Ag2GeTe2S [Cmc21], F on Te's site | r2SCAN+rVV10 with HSE06 band edges | ZPL position for hole capture by a center of charge 0 0.49 eV | E_rel (h⁺ capture at q = 0) 0.33 eV | avg. phonon energy (h⁺ capture at q = 0) 13 meV | S (Huang–Rhys, lower bound) for h⁺ capture at q = 0 25.4 | classical hole capture barrier (q = 0) 0.02 eV
SrTi(PO4)2(1 0 0) surface [C2/m], terminated by O over O | r2SCAN | outward shift δz of outer O atoms with respect to mid-slab 0.30 Å
Y(SeO3)F(1 0 0) surface [P21/m], terminated by F over Se, from the bulk band edges | r2SCAN | CBM depth below vacuum 3.02 eV
Y0.75Bi0.25F3 [Pnma], disordered solid solution | r2SCAN | V/N 12.3 Å³/atom
In(SeO3)(OH) [P-1] | r2SCAN | computed smallest direct band-gap energy E_g,dir 4.24 eV
YSc2In3Se6 [C2/m], F on Se's site, site 4i at 0.28 0 0.8 | HSE06 | (+/0) defect level above the top of the valence band 0.71 eV | donor ionization energy (+/0) 0.02 eV
Li4SrP2 [R-3m], Li on the Sr site | r2SCAN with HSE06 band edges | acceptor ionization energy (0/-) 0.04 eV | (0/-) defect level below the bottom of the conduction band 1.61 eV
VNbGaC [P63/mmc], random alloy | r2SCAN | average V–C bond length 2.04 Å | average Nb–C bond length 2.16 Å